Computed values

Within PBE0-D3(BJ)//ωB97X-D3(BJ), the gas-phase ion-pair process e⁻ + Nb(SH)3 → Nb(SH)2⁺ + SH⁻ + e⁻ (remark: not checked against measurements; the neutral has a lower form) is found to have an E_th (thermochemical, 0 K) of 8.64 eV.
Al_4 adsorbed on pristine β-Mo2N(001) (lowest-energy structure found, unreacted with the surface) was studied in GGA-PBEsol (remark: the same calculation in r2SCAN+rVV10 missed its lab check), where its energy per atom to break the cluster up completely into isolated adatoms on the surface equals 0.17 eV, its E_(N−1) + E_1 − E_N (adsorbed clusters and isolated adatom) equals 0.25 eV, its energy per atom relative to the bulk metal equals -0.52 eV, its per-atom atomization energy of the supported cluster, to free atoms and the bare surface equals 4.33 eV and its energy to split into supported clusters of 2 and 2 atoms equals 0.72 eV.
Within r²SCAN on HSE06 geometries, an oxygen–hafnium divacancy (v(O)–v(Hf)) in hafnium silicate (HfSiO4) in I41/amd, tetragonal (charge -3, spin 1/2, about Cs symmetry, nucleus: O with 1 Si at 1.60 Å and 1 Hf at 1.97 Å, 4.0 Å from the atom with the most spin) (remark: in a test radical the isotropic part was over 25% off the all-electron value) is found to have a ¹⁷O isotropic hyperfine coupling constant of -3.70 MHz and a ¹⁷O anisotropic HFCC A_aniso (A∥ = A_iso + 2A_aniso) of -1.71 MHz.
Within harmonic transition-state theory on rev-vdW-DF2, the elementary step *N2H4 → 2 *NH2 on Mo(110) in the presence of 2.7 preadsorbed CH2CHCH2 species per nm² (supercell area of 1.12 nm²) (remark: this method missed its lab check on clean surfaces' barriers; any barrier to entering the layer is left out) is found to have a log10 of the reactive uptake coefficient at 300 °C, excluding site blocking by the layer of 0.0.